With DFT (r2SCAN), we obtain for TiNi₂Si₂Bi (space group Pmn2₁) a net magnetic moment of 0.00 μB/atom.
With DFT (r2SCAN), we obtain for YIn2N3 (space group P63mc) (remark: the magnetic order is undecided) a net magnetic moment of 0.01 μB/atom.
Calculations on strontium copper chromium fluoride (SrCuCrF₆) (space group I4/mmm) with r2SCAN+U yield a net magnetic moment of 0.33 μB/atom.
With DFT (r2SCAN), we obtain for dysprosium sesquioxide (space group R-3c) (remark: 4f moments left out) a net magnetic moment of 0.00 μB/atom.
With r2SCAN+rVV10, we obtain for platinum tin oxide (PtSnO) (space group P2₁/c) a net magnetic moment of 0.00 μB/atom.
With DFT-PBEsol, we obtain for tungsten nickel phosphide (WNiP) (space group P-62m) a net magnetic moment of 0.00 μB/atom.
Calculations on CaZr5C3 (space group P2/c) with DFT (r2SCAN) (remark: the magnetic order is undecided) yield a net magnetic moment of 0.01 μB/atom.
With DFT (r2SCAN), we obtain for ScIrSbTe₅ (space group P2₁/m) a net magnetic moment of 0.00 μB/atom.
With DFT (r2SCAN), we obtain for Ti₄CrMnInAl (space group Pmm2) a net magnetic moment of 0.10 μB/atom.
Calculations on yttrium titanium silicide (Y₂Ti₂Si₃) (space group P2₁/m) with DFT (r2SCAN) yield a net magnetic moment of 0.00 μB/atom.
With r2SCAN+rVV10, we obtain for Sr2MnAuTe2F3 (space group R-3m) a net magnetic moment of 0.00 μB/atom.
Calculations on titanium manganese antimonide (TiMnSb) (space group P4/nmm) with DFT (r2SCAN) yield a net magnetic moment of 0.00 μB/atom.
Calculations on intermetallic Sc₄Mg₃Ag₃ (space group P4/nmm) with DFT (r2SCAN) (remark: the magnetic order is undecided) yield a net magnetic moment of 0.04 μB/atom.
With r2SCAN+rVV10, we obtain for CsPbAsSe₃ (space group P2₁3) a net magnetic moment of 0.00 μB/atom.
With DFT (r2SCAN), we obtain for calcium palladium zirconium oxide (Ca₂PdZrO₆) (space group R-3) a net magnetic moment of 0.00 μB/atom.
With DFT (r2SCAN), we obtain for lithium magnesium iron germanide (LiMg₇Fe₈Ge₈) (space group P4mm) a net magnetic moment of 0.83 μB/atom.
Calculations on yttrium cobalt vanadium nitride (Y₂CoVN₄) (space group P2₁/c) with DFT (r2SCAN) yield a net magnetic moment of 0.00 μB/atom.
Calculations on Cr3BC (space group Cmcm) with DFT (r2SCAN) yield a net magnetic moment of 0.00 μB/atom.
Calculations on HfMoCo₅Zn₂Sn (space group C2/m) with DFT (r2SCAN) yield a net magnetic moment of 0.00 μB/atom.
With DFT (r2SCAN), we obtain for intermetallic MgCo (space group P4/mmm) a net magnetic moment of 0.90 μB/atom.
With r2SCAN+rVV10, we obtain for CoC4 (space group P-3m1) (remark: the magnetic order is undecided) a net magnetic moment of 0.24 μB/atom.
With DFT (r2SCAN), we obtain for intermetallic LaNbSn₂ (space group I4/mmm) a net magnetic moment of 0.00 μB/atom.
With DFT (r2SCAN), we obtain for Cs₇TlMg₄CoMn₃(CN)₂₄ (space group R3m) (remark: the magnetic order is undecided) a net magnetic moment of 0.03 μB/atom.
With DFT (r2SCAN), we obtain for BeCN₂ (space group Pnma) a net magnetic moment of 0.00 μB/atom.